Simulation summary

According to r²SCAN, Hf2Mo3Al4 [Fmmm] has an interband ε_2 averaged over 800–2500 nm of 38.
According to r²SCAN, Zr5Sb [Cmmm] has a 4d orbital population per Zr atom (occupied states) of 3.1, a mean energy of the filled zirconium 4d states measured from the Fermi level of -1.48 eV, a 5s orbital population per Sb atom (occupied states) of 1.5, a mean energy of the filled antimony 5s states measured from the Fermi level of -10.40 eV, a 5p orbital population per Sb atom (occupied states) of 3.7 and a mean energy of the filled antimony 5p states measured from the Fermi level of -3.88 eV.
At the r²SCAN level, VTl2Te3O12 [R-3m] shows a 5s orbital population per Te atom (occupied states) of 0.7, a centre of gravity of the occupied Te 5s states with respect to the top of the valence band of -11.41 eV, a 5p orbital population per Te atom (occupied states) of 1.2, a centre of gravity of the occupied Te 5p states with respect to the top of the valence band of -7.33 eV, a 2p orbital population per O atom (occupied states) of 4.9 and a centre of gravity of the occupied O 2p states with respect to the top of the valence band of -4.04 eV.
According to r2SCAN+rVV10, C11H10MoNO4Pt [P-1] has a shortest H–C bond length of 1.08 Å, a shortest C–O bond length of 1.15 Å, a shortest N–C bond length of 1.34 Å, a shortest Pt–C bond length of 1.85 Å and a shortest Mo–C bond length of 1.99 Å.
At the r²SCAN level, SnCu3 [P6_3/mmc] shows a 3d orbital population per Cu atom (occupied states) of 9.8, a mean energy of the filled copper 3d states measured from the Fermi level of -3.32 eV, a 5s orbital population per Sn atom (occupied states) of 1.6, a mean energy of the filled tin 5s states measured from the Fermi level of -8.00 eV, a 5p orbital population per Sn atom (occupied states) of 3.3 and a mean energy of the filled tin 5p states measured from the Fermi level of -3.93 eV.
According to r2SCAN+rVV10, RuSrGe [P4/nmm] has a real dielectric function ε_1(633 nm) of 3.3 and an imaginary part of the dielectric function at 633 nm of 13.
According to r2SCAN+U, BaAgCoF6 [P1] has a K_0 of 41 GPa.
At the r2SCAN+rVV10 level, CdTlI3 [Pnma] shows an average electron effective mass of 0.57 mₑ.
At the r2SCAN+rVV10 level, CsAtF [I4/mmm] shows a m_n* parallel to the (001) plane of 1.3 mₑ and an electron mass parallel to the c-axis of 0.52 mₑ.
At the r²SCAN level, Ni4Co3W [I4/mmm] shows a 5d orbital population per W atom (occupied states) of 5.1, a mean energy of the filled tungsten 5d states measured from the Fermi level of -3.87 eV, a 3d orbital population per Co atom (occupied states) of 7.7, a mean energy of the filled cobalt 3d states measured from the Fermi level of -2.78 eV, a 3d orbital population per Ni atom (occupied states) of 8.8 and a mean energy of the filled nickel 3d states measured from the Fermi level of -2.48 eV.
According to r²SCAN, ZrTi2NiPd3As4 [Pm] has a volume of 16.6 Å3/atom.
According to r2SCAN+rVV10, CdHgTe2 [P3m1] has a K/μ of 3.30, a compressional wave velocity of 2.97 km/s, a sound velocity v_T (shear mode) of 1.38 km/s, an average elastic wave velocity v_m of 1.55 km/s, a Debye temp. of 142 K and an amorphous limit of the lattice thermal conductivity of 0.30 W/(m K).
At the r²SCAN level, AgK4Rb3F8 [C2/m] shows an E_hull of 32 meV atom⁻¹, a cohesion energy of 3.63 eV/atom and a ρ of 3.58 g/cm³.
At the r²SCAN level, Rh4PdPt5 [P4/mmm] shows an imaginary dielectric function ε_2 (interband only) at 0.5 eV of 250, an imaginary dielectric function ε_2 (interband only) at 0.75 eV of 102, an imaginary dielectric function ε_2 (interband only) at 1 eV of 58, an imaginary dielectric function ε_2 (interband only) at 1.25 eV of 42, an imaginary dielectric function ε_2 (interband only) at 1.5 eV of 34 and an imaginary dielectric function ε_2 (interband only) at 2 eV of 24.
According to r2SCAN+U, NiBi2TlO6 [R3] has a V_zz(Tl) of 15.3 ×10²¹ V/m², an EFG asymmetry parameter η at the Tl site of 0.00, a V_zz(Ni) of -0.165 ×10²¹ V/m², an EFG asymmetry parameter η at the Ni site of 0.00, a magnitude of e²qQ/h at the Ni site of 0.648 MHz and a highest nuclear quadrupole resonance frequency of nickel of 0.324 MHz.
According to r²SCAN, HgF2 [Fm-3m] has a non-SOC r2SCAN band gap of 1.50 eV.